DFT results

When the reaction H* + H* → H2(g) (recombinative desorption; both atoms leave one Si atom) with both atoms from the first of two neighbouring top atoms that aren't dimerised (SiH-H and SiH-H) on H-terminated Si(001)-(2×1) under +3.0% biaxial strain (slab model with a 2.51 nm² lateral cell) is calculated with r2SCAN+rVV10 (remark: the saddle may be that of another motion), the ΔZPE‡ is -0.06 eV.